First-principles data

## LiCr2IO6 (space group R3)
PET-OMat-S (machine-learned potential) results
bulk modulus B_0: 110 GPa

## RbY2TlSe4 (space group P-6m2)
DFT-HSE06 results
average volume per atom: 29.9 Å^3/atom

## Pd2AgSn (space group P4/mmm)
DFT-r2SCAN results
remark: doubtful: it relaxed to a cell whose proportions differ from the given one's by over 8%
elastic stiffness constant C13: 139.0 GPa
elastic stiffness constant C33: 152.9 GPa
elastic stiffness constant C44: 64.78 GPa
polycrystalline Poisson's ratio ν (Hill average): 0.411
speed of sound (longitudinal, polycrystalline): 3.981 km s⁻¹
S-wave velocity of the polycrystalline material: 1.548 km s⁻¹

## Si6H22N2O6P2 (space group P21/c)
MACE-MPA-0+D3(BJ) (machine-learned potential) results
remark: doubtful: it relaxed to a cell whose proportions differ from the given one's by over 8%
formation energy per atom: -0.65 eV atom⁻¹

## BaRh2Sn (space group P63/mmc)
DFT-r2SCAN results
a: 4.569 Å
cell parameter along the c axis: 11.20 Å
crystal density: 7.577 g/cm3
mean nearest-neighbour distance: 2.791 Å
minimum first-shell distance around Ba: 3.170 Å
longest Ba bond length in the first coordination shell: 3.170 Å

## Pb2Hg3S4Se (space group R3m), on the lattice of Pb2Cd3S4Se
DFT-HSE06 results
calculated band gap E_g: 0.62 eV

## CaAu2GeS2Se2 (space group P21212)
M06-2X results
calculated band gap E_g: 4.33 eV

## LuAuO2 (space group R-3m)
vdW-DF-C09 results
remark: without LO-TO splitting
top zone-centre optical mode: 652 1/cm

## Ga2SeTe2 (space group Imm2)
GLLB-SC results
m_h* (harmonic average over directions): 0.417 mₑ

## CO2 (carbon dioxide) (space group Pbcn), at 1 gigapascals
HISS results
calculated minimum direct band gap: 9.419 eV

## Ba2LaRuO6 (space group R-3)
DFT-PBEsol results
calculated band gap E_g: 0.15 eV

## Ni3Rh3Al2 (space group Pmmm)
DFT-PBEsol results
formation energy per atom: -0.47 eV atom⁻¹